Calculated properties

Ag2HgGeS4 (Pc), Ge on Hg's site | HSE (remark: further charges may be stable) | (0/2+) level relative to the valence band maximum 0.86 eV | (0/2+) level's depth below the conduction band minimum 0.68 eV
Ca₂Se₃O₈ (#2), O self-interstitial (Oᵢ) | HSE (remark: further charges may be stable) | (2-/0) level relative to the valence band maximum 2.86 eV | (2-/0) level's depth below the conduction band minimum 2.06 eV